{"formula": "the reaction H2O* → OH* + H* on Rh(111) precovered with 1.9 (EtCp) per nm²", "case": "1.57 nm² cell", "xc": "harmonic transition-state theory on optB88-vdW//rev-vdW-DF2", "remark": "the same calculation in rev-vdW-DF2 missed its lab check on clean surfaces' barriers", "log10 of the forward rate constant in s⁻¹ (200 °C)": 4.8, "log10 of the forward rate constant in s⁻¹ (300 °C)": 5.9, "log10 of the forward rate constant in s⁻¹ (400 °C)": 6.7, "log10 of the backward rate constant in s⁻¹ (300 °C, per site at unit coverages)": 6.7, "log10 of the reaction probability per collision from the gas (300 °C, if the layer doesn't block it)": -4.3}
{"formula": "the reaction MoCp2Cl2* → MoCpCl2* + (Cp)* on Mo(110) precovered with 9.1 NH per nm²", "case": "1.75 nm² cell", "xc": "harmonic transition-state theory on r2SCAN+rVV10//rev-vdW-DF2", "remark": "the same calculation in rev-vdW-DF2 missed its lab check on clean surfaces' barriers; the layer rearranges into a higher form than its reference, and a lower one may exist; an adsorbed state may be short-lived; the layer has a lower arrangement that the search missed; only an estimate, as no saddle converged; may be too fast, as any rise to the separated fragments isn't counted", "log10 of the forward rate constant in s⁻¹ (200 °C)": 7.9, "log10 of the forward rate constant in s⁻¹ (300 °C)": 8.7, "log10 of the forward rate constant in s⁻¹ (400 °C)": 9.2}
{"formula": "the reaction Ru(acac)2(CO)2* → Ru(acac)(CO)2* + acac* on Ru(0001) precovered with 5.0 O per nm²", "case": "1.59 nm² cell, acac: acetylacetonate", "xc": "harmonic transition-state theory on r2SCAN+rVV10//rev-vdW-DF2", "remark": "the same calculation in rev-vdW-DF2 missed its lab check on clean surfaces' barriers; a lower path may have been missed; DFT didn't follow the whole path; may be too fast, as any rise to the separated fragments isn't counted", "log10 of the forward rate constant in s⁻¹ (200 °C)": 5.0, "log10 of the forward rate constant in s⁻¹ (300 °C)": 6.4, "log10 of the forward rate constant in s⁻¹ (400 °C)": 7.4}
{"formula": "N2H4* → NH2NH* + H* on EtCp-precovered Ir(211) (1.6 EtCp/nm²)", "case": "slab cell with a surface area of 1.82 nm²", "xc": "harmonic transition-state theory on r2SCAN+rVV10//rev-vdW-DF2", "remark": "the same calculation in rev-vdW-DF2 missed its lab check on clean surfaces' barriers", "log10 of the forward rate constant in s⁻¹ (200 °C)": 8.4, "log10 of the forward rate constant in s⁻¹ (300 °C)": 9.2, "log10 of the forward rate constant in s⁻¹ (400 °C)": 9.7, "log10 of the backward rate constant in s⁻¹ (300 °C, per site at unit coverages)": 0.8}